Simulation summary

crystal; space group; theory; orientationally averaged effective hole mass (harmonic average) [m0]; arithmetic mean of the Voigt and Reuss shear moduli [GPa]; Young's modulus E in the Hill approximation [GPa]; elastic modulus C11 [GPa]; elastic modulus C12 [GPa]
KInSe2; I4/mcm, No. 140; DFT (PBEsol); 0.777; 13.70; 34.35; 40.45; 12.00
ZnGeN2; R-3m; DFT-LDA; 0.618; 110.9; 286.8; 472.0; 135.4